DFT results

r2SCAN+rVV10 run on In(101)/ZrAl3(001), fit 2 finished: work of separation = 1.94 J/m², shortest distance across = 2.88 Å, contact potential = -0.242 eV